Computed values

Calculations on Mo substituting for Al (site 1 of 3) in Al4CO4 [Cmc21] (1 in 24) with M06-SX yield a calculated width of the largest electronic gap close to E_F of 2.671 eV, a calculated electronic gap between occupied and empty levels of 1.935 eV, a net magnetic moment of the simulation cell (spin only) of 1 μ_B and a largest on-site spin moment of 0.746 μ_B.

With rVV10, we obtain for a neutral Ga-site vacancy (site 5 of 5) in Ga5 In3 S2 Se6 [P3m1, trigonal] (48-atom cell, from the pure elements) a formation energy E_f of 2.56 eV.

With HSE06 hybrid DFT, we obtain for Ga1 Hf5 Zn2 [I4/mmm, tetragonal] a calculated bandgap of 0.00 eV.

Calculations on the (110) surface of Ru1 Ta5 W4 [P4/mmm, tetragonal] (6.8 Å film) with r2SCAN+SOC yield a density of states within about 0.2 eV of the Fermi energy of 0.936 states/eV per atom.